formula & symmetry & theory & result \\
\hline
V5Ni4P4 & I4/m, No. 87 & r2SCAN meta-GGA & ⟨q_Bader⟩(V) 1.03 e; ⟨q_Bader⟩(Ni) -0.10 e; ⟨q_Bader⟩(P) -1.19 e \\
Pd3Pt4Al2 & C2/m, No. 12 & r2SCAN meta-GGA & ⟨q_Bader⟩(Pd) -0.27 e; ⟨q_Bader⟩(Pt) -0.83 e; ⟨q_Bader⟩(Al) 2.06 e \\
beta-OsP4 & P-1, No. 2 & r2SCAN meta-GGA & ⟨q_Bader⟩(Os) 0.15 e; ⟨q_Bader⟩(P) -0.04 e \\
MoTe3SeBr & P-1, No. 2 & r2SCAN+rVV10 & ⟨q_Bader⟩(Mo) 0.89 e; ⟨q_Bader⟩(Te) 0.05 e; ⟨q_Bader⟩(Se) -0.49 e; ⟨q_Bader⟩(Br) -0.55 e \\
NH4BeF3 & P2_1/c, No. 14 & r2SCAN+rVV10 & ⟨q_Bader⟩(N) -1.18 e; ⟨q_Bader⟩(H) 0.51 e; ⟨q_Bader⟩(Be) 1.78 e; ⟨q_Bader⟩(F) -0.88 e \\
C16H18N2O9 & P1, No. 1 & r2SCAN+rVV10 & ⟨q_Bader⟩(C) 0.43 e; ⟨q_Bader⟩(H) 0.40 e; ⟨q_Bader⟩(O) -1.26 e; ⟨q_Bader⟩(N) -1.37 e \\
MoMn2 & Fd-3m, No. 227 & r2SCAN meta-GGA & ⟨q_Bader⟩(Mo) 0.12 e; ⟨q_Bader⟩(Mn) -0.06 e \\
Ag2Pd3Te8 & C2/m, No. 12 & r2SCAN+rVV10 & ⟨q_Bader⟩(Ag) 0.14 e; ⟨q_Bader⟩(Pd) -0.13 e; ⟨q_Bader⟩(Te) 0.02 e \\
C26H24Cl2N8NiO10S2 & P-1, No. 2 & r2SCAN+rVV10 & ⟨q_Bader⟩(Ni) 1.29 e; ⟨q_Bader⟩(C) 0.27 e; ⟨q_Bader⟩(O) -1.08 e; ⟨q_Bader⟩(N) -1.02 e; ⟨q_Bader⟩(H) 0.14 e; ⟨q_Bader⟩(S) 0.40 e \\
CoBr2·6H2O & C2/m, No. 12 & r2SCAN+U+rVV10 & ⟨q_Bader⟩(Co) 1.38 e; ⟨q_Bader⟩(O) -1.25 e; ⟨q_Bader⟩(H) 0.62 e; ⟨q_Bader⟩(Br) -0.69 e \\
RbYZnS3 & Cmcm, No. 63 & r2SCAN+rVV10 & ⟨q_Bader⟩(Rb) 0.83 e; ⟨q_Bader⟩(Y) 2.03 e; ⟨q_Bader⟩(Zn) 0.85 e; ⟨q_Bader⟩(S) -1.24 e \\
MgPt7Sb2P2 & I4/mmm & r2SCAN meta-GGA & ⟨q_Bader⟩(Mg) 1.67 e; ⟨q_Bader⟩(Pt) -0.52 e; ⟨q_Bader⟩(Sb) 0.68 e; ⟨q_Bader⟩(P) 0.31 e \\
Er6Ni2Sn & Immm, No. 71 & r2SCAN meta-GGA & ⟨q_Bader⟩(Er) 1.00 e; ⟨q_Bader⟩(Ni) -1.93 e; ⟨q_Bader⟩(Sn) -2.14 e \\
SrCaGa2Sn2 & P6_3/mmc, No. 194 & r2SCAN meta-GGA & ⟨q_Bader⟩(Sr) 1.39 e; ⟨q_Bader⟩(Ca) 1.33 e; ⟨q_Bader⟩(Ga) -0.48 e; ⟨q_Bader⟩(Sn) -0.89 e \\
C11H16N2O3 & P-1, No. 2 & r2SCAN+rVV10 & ⟨q_Bader⟩(C) 0.36 e; ⟨q_Bader⟩(H) 0.08 e; ⟨q_Bader⟩(O) -1.20 e; ⟨q_Bader⟩(N) -0.85 e \\
KAu(SO4)2 & P-1, No. 2 & r2SCAN meta-GGA & ⟨q_Bader⟩(K) 0.92 e; ⟨q_Bader⟩(Au) 1.33 e; ⟨q_Bader⟩(S) 4.01 e; ⟨q_Bader⟩(O) -1.28 e \\